First-principles data

At the r2SCAN ΔSCF on r2SCAN+rVV10 geometries level, a surface Rh atom (bonded to 9 Rh, and to C and Ni of the adsorbate; 0.2 Å above the adsorbate-free surface's top heavy atom; one of 2 alike) beside the adsorbed product of the step Ni(CO)4 → Ni(CO)3* + CO* on bare Rh(111) (coverage 1.01 per nm²) (remark: its lab check passed, but had no case like this; the product may have lower forms) shows an E_B(Rh 3d5/2) (E_F = 0, calibrated to one experimental line) of 307.47 eV, a XPS chemical shift of Rh 3d5/2 from the substrate component of 0.25 eV, a Rh 3d5/2 CLS in the initial-state approximation, relative to the substrate peak of -0.05 eV and a final-state component of the Rh 3d5/2 CLS (referenced to the substrate line) of 0.30 eV.